DFT results

At the r2SCAN+rVV10 level, Br substituting for S (site 1 of 2) in Cs2Ni3S4 (P63/mmc) (1 in 16) shows a substitution energy of 0.81 eV.